With HSE06, we obtain for AlAsGa2Te3 (space group P1) a computed direct gap Eg^dir of 1.75 eV.
Calculations on the neutral Cd vacancy in Cd3SeTe2 (space group Cmc21) with r²SCAN+rVV10 yield a total magnetic moment change ΔM upon vacancy formation of 0.00 Bohr magnetons.